Computed values

optB88-vdW gives a (100) film of Cu3Sb (about 9 Å thick, with Ag for the outermost Cu) a work function of 4.63 eV.
HSE06@PBE predicts that a 2D sheet of SnPtS₂Se₂ [No. 10] (number of layers: 1) has an ionization energy of 6.56 eV.
PBE+D4 gives the point defect Ga_Li (site 2 of 2) in Li₂Ag₃Au₃ [No. 187] (16.7% Ga doping) (remark: doubtful: the k-mesh, or the interpolation on it, may be too coarse) a density of states within about 0.4 eV of the Fermi level of 0.304 states/eV per atom.
EAM (force field) predicts that CoAl₇(010) surface [No. 12] (5.7 Å thick film) has a surface energy of 1.43 J/m2.
rSCAN gives Cu [Fm-3m] a density of states within about 0.2 eV of the Fermi level of 0.282 states/eV per atom and a mean Fermi velocity of 11.58 10⁵ m/s.
PW91 gives GaAlN2 [P3m1] a calculated widest gap near the Fermi level of 2.773 eV and a calculated gap between filled and empty levels of 2.773 eV.
DFT (LDA) predicts that a 2D sheet of As₂Se₃ [No. 14] (2-layer slab) has an ionization energy of 5.32 eV.
DFT-HSE06 gives cubic RbBH₄(001) surface [No. 216] (17.4 Å thick film) a calculated band gap of 6.74 eV.
DFT-PBEsol predicts that Au₂S₃(010) surface [No. 43] (10.6 Å thick film) (remark: doubtful) has a distance between the film's outermost nuclei of 10.20 Å and a shortest distance between two atoms of 2.238 Å.
PBE+D3(BJ) gives WMoSe4 [P-6m2] an elastic constant C44 of 23.39 GPa and a Poisson's ratio (Hill average) of 0.195.
DFT-HSE06 gives body-centered tetragonal C(101) surface (6.5 Å thick hydrogen-passivated film) a calculated band gap of 3.03 eV. In experiments on bulk C (diamond, Fd-3m), the band gap is 5.48 eV (298 K).
DFT-PBE gives the (11-20) surface of BaPbS2 [R-3m] (8.7 Å film) an electron affinity of 1.97 eV.
WC gives the (001) surface of TiTa2Si6 [C222] (6.6 Å film) (remark: doubtful: it includes the strain energy of another functional's geometry) a surface energy of 2.65 J/m2.
DFT-PBEsol predicts that the neutral point defect V_Sc (next to 2 Se and 4 Te) in GeSc₂SeTe₃ [No. 44] (supercell size: 35 atoms) has a calculated widest gap near the Fermi level of 0.318 eV and a calculated gap between filled and empty levels of 0.000 eV.
DFT-PBEsol predicts that the (110) surface of cristobalite-like GeSe2 [I-42d] (12.2 Å film) has a surface energy of 0.52 J/m2.
DFT-PBEsol gives Rb₂Se₃(110) surface [No. 36] (6.2 Å thick film) an electron affinity of 2.63 eV.